compound  symmetry  system  method  ΔEf [eV]
Ba3TaTi2O9  P4/mmm  neutral vacancy on the Ba sublattice (VBa) (site 1 of 2), 30-atom supercell, elemental reference states  SevenNet-0 (machine-learned potential)  3.46
TiNbH4  R-3m  neutral Nb on the Ti site (NbTi), 24-atom supercell, elemental reference states  SevenNet-0 (machine-learned potential)  0.85
BiSbTe3  -  neutral Bi-on-Sb antisite in a sheet, 20-atom cell, from the pure elements  MACE-MPA-0 (machine-learned potential)  -0.29
WC-type NbN  -  neutral native N interstitial (N(i)), biaxially strained by -0.5% in the (0001) plane, supercell of 36 atoms, niobium-rich  r²SCAN  6.85